Calculated properties

When interstitial C in zinc-blende GaAs (space group F-43m) (charge 0, spin 1, about Cs symmetry, nucleus: As with 4 Ga at 2.42 to 2.46 Å, 4.92 Å from the atom with the most spin, mean of 2 alike) is calculated with DD-PBE0 on HSE06 geometries, the arsenic-75 quadrupolar coupling constant C<sub>Q</sub> is 15.3 MHz and the integrated spin magnetization in the atom's Voronoi volume is 0.035 electrons.